DFT (r2SCAN) gives a pair made of a substitutional Si impurity at the Hf site and a substitutional C impurity at the O site in baddeleyite-type HfO2 (at the O site with 3 Hf neighbors (average distance 2.08 Å), spin moment 1 μB in the +3 charge state and 0 μB in the +2 charge state) (remark: it has rearranged away from the named sites; such values missed their lab check) a spectral width of the emission at T = 0 K (e⁻ capture, initial q = +3) of 0.54 eV.

HISS gives a substitutional Au impurity at the Al site in alpha-Al2O3 (space group R-3c) (total magnetization (μB): 1 for q = -1, 0 for q = -2) (remark: such values missed their lab check) a spectral width of the emission at T = 0 K (e⁻ capture, initial q = -1) of 0.62 eV and a full width at half maximum of the emission band at 0 K for hole capture at charge -2 of 0.55 eV.

DD-r²SCAN gives C on O's site next to a vacancy of O in alpha-quartz SiO2 (space group P3221) (net spin 2 μB at charge 0 and 1 μB at charge -1) (remark: the spin is unsure; such values missed their lab check) a spectral width of the emission at T = 0 K (e⁻ capture, initial q = 0) of 0.71 eV and a full width at half maximum of the emission band at 0 K for hole capture at charge -1 of 0.72 eV.

DD-r²SCAN gives Al on Y's site in cubic Y2O3 (space group Ia-3) (on the Y site with 6 O neighbours at a mean 2.28 Å, net spin 2 μB at charge +2 and 1 μB at charge +1) (remark: such values missed their lab check) a spectral width of the emission at T = 0 K (e⁻ capture, initial q = +2) of 0.57 eV.

DFT (r2SCAN) predicts that a vacancy of O next to interstitial H in HfZrO4 (space group Pc) (on the O site with 1 Hf + 2 Zr neighbours at a mean 2.11 Å, net spin 0 μB at charge +1 and 1 μB at charge 0) (remark: one charge is never the lowest (negative U); the host also self-traps holes; such values missed their lab check) has a full width at half maximum of the emission band at 0 K for hole capture at charge 0 of 0.51 eV.

hybrid DFT (HSE06) gives a Ti interstitial in zincblende AsGa (space group F-43m) (total magnetization (μB): 2 for q = +2, 3 for q = +1) (remark: such values missed their lab check) a spectral width of the emission at T = 0 K (e⁻ capture, initial q = +2) of 0.11 eV and a full width at half maximum of the emission band at 0 K for hole capture at charge +1 of 0.11 eV.

DFT (r2SCAN) gives Cu on Cd's site in zinc-blende CdTe (space group F-43m) (net spin 1 μB at charge 0 and 0 μB at charge -1) (remark: such values missed their lab check) a spectral width of the emission at T = 0 K (e⁻ capture, initial q = 0) of 0.08 eV and a full width at half maximum of the emission band at 0 K for hole capture at charge -1 of 0.08 eV.

DD-r²SCAN predicts that a pair made of a H interstitial and a substitutional Ti impurity at the Si site in β-N4Si3 (space group P63/m) (N↑ − N↓ equivalent to 1 μB at q = -2 and 0 μB at q = -3, higher-lying local minimum at q = -2) (remark: a lower electronic state was found; the pair isn't bound at some charges; such values missed their lab check) has a full width at half maximum of the emission band at 0 K for hole capture at charge -3 of 0.68 eV.

DD-r²SCAN gives a substitutional N impurity at the O site in bixbyite In2O3 (total magnetization (μB): 1 for q = +2, 0 for q = +1) (remark: one charge is never the lowest (negative U); the host also self-traps holes; such values missed their lab check) a full width at half maximum of the emission band at 0 K for hole capture at charge +1 of 0.50 eV.

DD-r²SCAN predicts that Ge on Si's site next to Pt on Si's site in diamond cubic Si (space group Fd-3m) (net spin 1 μB at charge +1 and 0 μB at charge 0) (remark: the spin is unsure; the pair isn't bound at some charges; such values missed their lab check) has a full width at half maximum of the emission band at 0 K for hole capture at charge 0 of 0.10 eV.

DFT (r2SCAN) predicts that a substitutional Nb impurity at the Zr site in monoclinic O2Zr (total magnetization (μB): 0 for q = +1, 1 for q = 0) (remark: the host also self-traps holes; such values missed their lab check) has a full width at half maximum of the emission band at 0 K for hole capture at charge 0 of 0.54 eV.

HISS gives a missing W atom in 2H-S2W (space group P63/mmc) (total magnetization (μB): 0 for q = 0, 1 for q = -1) (remark: such values missed their lab check) a full width at half maximum of the emission band at 0 K for hole capture at charge -1 of 0.10 eV.

DD-r²SCAN gives a S-on-Zn antisite defect in zincblende SZn (space group F-43m) (total magnetization (μB): 0 for q = +2, 1 for q = +1) (remark: the spin is unsure; a lower electronic state was found; such values missed their lab check) a spectral width of the emission at T = 0 K (e⁻ capture, initial q = +2) of 0.29 eV.

HISS predicts that Sc on Si's site next to a vacancy of Si in 4H-SiC (space group P63mc) (on the hexagonal site of Si and the quasi-cubic site of Si, net spin 2 μB at charge -1 and 3 μB at charge -2, in a metastable form at charge -1) (remark: the same atoms are lower as another defect; may be a broken-symmetry spin state; the spin is unsure; the pair isn't bound at some charges; such values missed their lab check) has a spectral width of the emission at T = 0 K (e⁻ capture, initial q = -1) of 0.33 eV and a full width at half maximum of the emission band at 0 K for hole capture at charge -2 of 0.34 eV.

HISS gives a N interstitial in cubic BN (space group F-43m) (total magnetization (μB): 1 for q = 0, 0 for q = -1) (remark: such values missed their lab check) a spectral width of the emission at T = 0 K (e⁻ capture, initial q = 0) of 0.73 eV and a full width at half maximum of the emission band at 0 K for hole capture at charge -1 of 0.57 eV.